Calculated properties

- reaction ScHI2* + H* → ScI2* + H2* on the Al/Sc-terminated Al3Sc(111) surface: rev-vdW-DF2 (remark: the saddle is only one stage's, and another may be higher; DFT didn't follow the whole path) Sc-H distance in the transition state (breaking bond) 2.10 Å, H-H distance in the transition state (forming bond) 1.02 Å, magnitude of the transition state's imaginary frequency (rigid slab) 550 cm-1, net Bader charge on the adsorbate in the transition state -0.52 e, zero-point correction to the forward barrier -0.04 eV